When P substituting for Sc at the Σ3 (112)[1-10] symmetric tilt grain boundary in L12 Al3Sc (0.61 solute atoms per nm²) is calculated with GGA-PBEsol (remark: not checked against measurements), the segregation energy from the same sort of site in bulk Al3Sc (negative if bound) (most stable site) is -1.98 eV.